Computed values

When tetragonal W₃Nb₅ [P4/mmm, tetragonal] is calculated with DFT (r2SCAN), the density is 12.33 g/cm³, the energy above competing phases is 15 meV/atom, the cohesive energy is 7.04 eV/atom and the states at Fermi level is 0.85 per eV per atom.

We ran DFT (r2SCAN) on monoclinic GaAgGe₂Se₆ [Cc, monoclinic] and found that its net magnetic moment is 0.00 μB/atom.